First-principles data

- bare Ru(0001) versus amorphous SiO2 with 4.1 Si-CH3 per nm², initial uptake of tricarbonyl(trimethylenemethane)ruthenium with no inhibitor, precursor pressure of 10 Pa: transition-state theory on rev-vdW-DF2//r²SCAN+rVV10 (no better than guessing on published processes) (remark: this method missed its lab check on sticking probabilities; first steps on ideal surfaces, not a film's selectivity; one patch of a glass that a learned potential made; the slab may have a lower form; this approach missed its lab check on selectivity; uptake on Ru(0001) may be too high; uptake on methylated SiO2 may be too low) log10 of the uptake rate on Ru(0001) over that on methylated SiO2 (150 °C) 19.4, log10 of the uptake rate on Ru(0001) over that on methylated SiO2 (250 °C) 16.1, log10 of the uptake rate on Ru(0001) over that on methylated SiO2 (350 °C) 13.8